Simulation summary

[DFT (r2SCAN)] AlGa3N2AsSb [Pmm2] (remark: doubtful: the cell and its end members may not have kept one structure): energy of mixing from Al4N2AsSb and Ga4N2AsSb in the Pmm2 structure = 28.73 meV/atom